Computed values

Within DD-RSH-CAM, Re on Ga's site in Ga3AlP4 in P-43m (an ordered alloy) is found to have a Re–P nearest-neighbour bond length for charge -1 of 2.29 Å and a Re off-site displacement, q = -1 of 0.10 Å.
A C atom (in C6H20N4Ta; bonded to 3 H and N; one of 6 alike) of the adsorbed product of the step O-Ta(NMe2)4* + NH3 → O-Ta(NH2)(NMe2)3* + HNMe2 (earlier: Ta(NMe2)5 binds at O-H and loses NMe2 as HNMe2) on α-cristobalite SiO2(101) surface with 4.9 single silanol groups per nm² (coverage 0.61 per nm²) was studied in r2SCAN ΔSCF on r2SCAN+rVV10 geometries (remark: its lab check passed, but had no case like this; the product may have lower forms), where its C 1s binding energy (referenced to the vacuum level of the adsorbate-free surface, calibrated to one measured line) equals 291.40 eV.
an N dangling bond bonded to three Ga in the Al2SiO5/GaN(0001) interfacial region (1.0 Å into the GaN from interface 2, the N face, (000-1), of GaN against Al2SiO5, total charge 0, reaction: N-H → bare N + H on a nearby anion) was studied in HSE06 hybrid DFT (remark: one path at one site in one model; not checked against measurements), where its forward energy barrier equals 1.85 eV.
the transition state for conversion of BBr3 and (CH3)3CNH2 into BBr2NHC(CH3)3 and HBr by homogeneous vapor-phase protonolysis (singlet path) was studied in ωB97X-D3(BJ), where its interatomic distance R(B-Br) of the cleaving bond equals 3.02 Å, its breaking-bond B-Br MBO equals 0.24, its interatomic distance R(H-N) of the cleaving bond equals 1.14 Å, its breaking-bond H-N MBO equals 0.59, its forming B–N bond length equals 1.51 Å and its Mayer bond index for the forming B-N bond equals 1.05.